Computed values

Formula & Symmetry & Theory & Remark & Result \\
\hline
plutonium(III) oxyfluoride & P4/nmm, tetragonal & PBEsol+SOC & - & maximum local spin moment 4.637 Bohr magnetons; largest orbital moment magnitude on any atom 2.546 Bohr magnetons \\
Li$_{3}$IrO$_{4}$ & P-1, triclinic & r²SCAN & - & maximum local spin moment 0.908 Bohr magnetons \\
Fe2Co5Ni5 & C2/m & HSE06 & - & maximum local spin moment 3.325 Bohr magnetons \\
K$_{2}$TaRuO$_{6}$ & Fm-3m, cubic & HSE06 & not the ground state & maximum local spin moment 2.047 Bohr magnetons \\